| Crystal | Symmetry | Method | Energy of mixing from In3GaN2As2 and Al3GaN2As2 in the Cmm2 structure [meV/atom] |
|---|---|---|---|
| GaIn2AlN2As2 | P2, #3 | GGA-PBE | 3.559 |